First-principles data

* GaNaO<sub>2</sub> (R-3m, No. 166): DFT (r2SCAN) ω<sub>max</sub> 632 cm⁻¹, frequency of the highest longitudinal optical (LO) mode at the Γ point 631 cm⁻¹, phonon band center 341 cm⁻¹, Θ<sub>D</sub> from the first moment of the phonon DOS 654 K, maximum phonon gap 0 cm⁻¹, ZPE 63.4 meV per atom
* Zn2Sn2SbP3 (C2): r2SCAN+rVV10 ω<sub>max</sub> 347 cm⁻¹, frequency of the highest longitudinal optical (LO) mode at the Γ point 347 cm⁻¹, phonon band center 195 cm⁻¹, Θ<sub>D</sub> from the first moment of the phonon DOS 374 K, maximum phonon gap 81 cm⁻¹, ZPE 36.3 meV per atom
* Lu<sub>2</sub>O<sub>7</sub>Si<sub>2</sub> (P2<sub>1</sub>/c, No. 14): DFT (r2SCAN) ω<sub>max</sub> 1177 cm⁻¹, frequency of the highest longitudinal optical (LO) mode at the Γ point 1177 cm⁻¹, phonon band center 449 cm⁻¹, Θ<sub>D</sub> from the first moment of the phonon DOS 862 K, maximum phonon gap 155 cm⁻¹, ZPE 83.5 meV per atom
* Cl<sub>7</sub>Dy<sub>2</sub>K (P2<sub>1</sub>/c, No. 14): r2SCAN+rVV10 ω<sub>max</sub> 281 cm⁻¹, frequency of the highest longitudinal optical (LO) mode at the Γ point 281 cm⁻¹, phonon band center 153 cm⁻¹, Θ<sub>D</sub> from the first moment of the phonon DOS 294 K, maximum phonon gap 0 cm⁻¹, ZPE 28.5 meV per atom
* Sc6SeO12 (R-3): DFT (r2SCAN) ω<sub>max</sub> 747 cm⁻¹, frequency of the highest longitudinal optical (LO) mode at the Γ point 747 cm⁻¹, phonon band center 393 cm⁻¹, Θ<sub>D</sub> from the first moment of the phonon DOS 754 K, maximum phonon gap 0 cm⁻¹, ZPE 73.1 meV per atom
* Sc<sub>2</sub>Se<sub>3</sub> (Fddd, No. 70): DFT (r2SCAN) ω<sub>max</sub> 307 cm⁻¹, frequency of the highest longitudinal optical (LO) mode at the Γ point 306 cm⁻¹, phonon band center 164 cm⁻¹, Θ<sub>D</sub> from the first moment of the phonon DOS 315 K, maximum phonon gap 0 cm⁻¹, ZPE 30.5 meV per atom
* Sr2BiVO6 (Cmc21): DFT (r2SCAN) ω<sub>max</sub> 875 cm⁻¹, frequency of the highest longitudinal optical (LO) mode at the Γ point 875 cm⁻¹, phonon band center 318 cm⁻¹, Θ<sub>D</sub> from the first moment of the phonon DOS 611 K, maximum phonon gap 223 cm⁻¹, ZPE 59.2 meV per atom
* orthorhombic GeSe: r2SCAN+rVV10 ω<sub>max</sub> 237 cm⁻¹, phonon band center 134 cm⁻¹, Θ<sub>D</sub> from the first moment of the phonon DOS 257 K, maximum phonon gap 39 cm⁻¹, ZPE 25.0 meV per atom, mass-specific isochoric heat capacity at 298 K 0.316 J g⁻¹ K⁻¹
* C2H7N4SBr (P-1): r2SCAN+rVV10 ω<sub>max</sub> 3558 cm⁻¹, frequency of the highest longitudinal optical (LO) mode at the Γ point 3558 cm⁻¹, phonon band center 1114 cm⁻¹, Θ<sub>D</sub> from the first moment of the phonon DOS 2137 K, maximum phonon gap 1543 cm⁻¹, ZPE 207.2 meV per atom
* BaO<sub>6</sub> (C2/c, No. 15): DFT (r2SCAN) (remark: may be too low, without LO-TO splitting) ω<sub>max</sub> 1389 cm⁻¹
* Al<sub>2</sub>As<sub>2</sub>Ca (R-3m, No. 166): DFT (r2SCAN) ω<sub>max</sub> 433 cm⁻¹, phonon band center 205 cm⁻¹, Θ<sub>D</sub> from the first moment of the phonon DOS 393 K, maximum phonon gap 85 cm⁻¹, ZPE 38.1 meV per atom, mass-specific isochoric heat capacity at 298 K 0.466 J g⁻¹ K⁻¹
* CsP4N7 (Pnma): DFT (r2SCAN) ω<sub>max</sub> 1373 cm⁻¹, frequency of the highest longitudinal optical (LO) mode at the Γ point 1373 cm⁻¹, phonon band center 584 cm⁻¹, Θ<sub>D</sub> from the first moment of the phonon DOS 1120 K, maximum phonon gap 184 cm⁻¹, ZPE 108.6 meV per atom
* NbO<sub>4</sub>V (C2/m, No. 12): r2SCAN+U ω<sub>max</sub> 944 cm⁻¹, frequency of the highest longitudinal optical (LO) mode at the Γ point 935 cm⁻¹, phonon band center 385 cm⁻¹, Θ<sub>D</sub> from the first moment of the phonon DOS 738 K, maximum phonon gap 0 cm⁻¹, ZPE 71.6 meV per atom
* AsCu<sub>2</sub>P<sub>3</sub>Si<sub>2</sub> (C2, No. 5): DFT (r2SCAN) ω<sub>max</sub> 463 cm⁻¹, phonon band center 254 cm⁻¹, Θ<sub>D</sub> from the first moment of the phonon DOS 487 K, maximum phonon gap 51 cm⁻¹, ZPE 47.2 meV per atom, mass-specific isochoric heat capacity at 298 K 0.491 J g⁻¹ K⁻¹
* Ba<sub>3</sub>GeO (I4/mcm, No. 140): r2SCAN+rVV10 (remark: has imaginary modes; may be too low, without LO-TO splitting) ω<sub>max</sub> 327 cm⁻¹
* Cu<sub>2</sub>GeS<sub>2</sub>Se<sub>2</sub>Zn (Fmm2, No. 42): DFT (r2SCAN) ω<sub>max</sub> 355 cm⁻¹, frequency of the highest longitudinal optical (LO) mode at the Γ point 351 cm⁻¹, phonon band center 181 cm⁻¹, Θ<sub>D</sub> from the first moment of the phonon DOS 347 K, maximum phonon gap 17 cm⁻¹, ZPE 33.6 meV per atom
* MgO<sub>6</sub>Pb<sub>2</sub>W (Pnma, No. 62): DFT (r2SCAN) ω<sub>max</sub> 867 cm⁻¹, frequency of the highest longitudinal optical (LO) mode at the Γ point 867 cm⁻¹, phonon band center 305 cm⁻¹, Θ<sub>D</sub> from the first moment of the phonon DOS 585 K, maximum phonon gap 64 cm⁻¹, ZPE 56.8 meV per atom
* Pt<sub>8</sub>V (I4/mmm, No. 139): DFT (r2SCAN) ω<sub>max</sub> 215 cm⁻¹, phonon band center 129 cm⁻¹, Θ<sub>D</sub> from the first moment of the phonon DOS 247 K, maximum phonon gap 0 cm⁻¹, ZPE 23.9 meV per atom, mass-specific isochoric heat capacity at 298 K 0.134 J g⁻¹ K⁻¹
* Zn2GeSiAs4 (I-4): DFT (r2SCAN) ω<sub>max</sub> 399 cm⁻¹, frequency of the highest longitudinal optical (LO) mode at the Γ point 391 cm⁻¹, phonon band center 196 cm⁻¹, Θ<sub>D</sub> from the first moment of the phonon DOS 376 K, maximum phonon gap 96 cm⁻¹, ZPE 36.4 meV per atom
* B-type AlO<sub>9</sub>P<sub>3</sub> (P2<sub>1</sub>/c, No. 14): DFT (r2SCAN) ω<sub>max</sub> 1381 cm⁻¹, frequency of the highest longitudinal optical (LO) mode at the Γ point 1366 cm⁻¹, phonon band center 571 cm⁻¹, Θ<sub>D</sub> from the first moment of the phonon DOS 1095 K, maximum phonon gap 79 cm⁻¹, ZPE 106.1 meV per atom
* Se<sub>7</sub>TeZn<sub>8</sub> (F-43m, No. 216): DFT (r2SCAN) ω<sub>max</sub> 242 cm⁻¹, frequency of the highest longitudinal optical (LO) mode at the Γ point 242 cm⁻¹, phonon band center 150 cm⁻¹, Θ<sub>D</sub> from the first moment of the phonon DOS 287 K, maximum phonon gap 0 cm⁻¹, ZPE 27.8 meV per atom
* MgO<sub>3</sub>Zn<sub>2</sub> (Cc, No. 9): DFT (r2SCAN) ω<sub>max</sub> 637 cm⁻¹, frequency of the highest longitudinal optical (LO) mode at the Γ point 637 cm⁻¹, phonon band center 348 cm⁻¹, Θ<sub>D</sub> from the first moment of the phonon DOS 668 K, maximum phonon gap 36 cm⁻¹, ZPE 64.7 meV per atom
* Fe<sub>2</sub>MgO<sub>4</sub> (Cmcm, No. 63): r2SCAN+U ω<sub>max</sub> 687 cm⁻¹, phonon band center 354 cm⁻¹, Θ<sub>D</sub> from the first moment of the phonon DOS 679 K, maximum phonon gap 0 cm⁻¹, ZPE 65.8 meV per atom, mass-specific isochoric heat capacity at 298 K 0.676 J g⁻¹ K⁻¹
* CaSrTe<sub>4</sub> (P4/nbm, No. 125): r2SCAN+rVV10 ω<sub>max</sub> 212 cm⁻¹, frequency of the highest longitudinal optical (LO) mode at the Γ point 212 cm⁻¹, phonon band center 104 cm⁻¹, Θ<sub>D</sub> from the first moment of the phonon DOS 200 K, maximum phonon gap 0 cm⁻¹, ZPE 19.4 meV per atom